Simulation summary

We ran PBEsol on MoTaS2Se2 (P-6m2) (remark: doubtful: it includes the strain energy of another functional's geometry) and found that its enthalpy of formation is -0.93 eV per atom.
We ran r2SCAN on ZrSi2 (Cmcm) (-2% biaxial strain in the (001) plane) (remark: without LO-TO splitting) and found that its top zone-centre optical mode is 460 1/cm.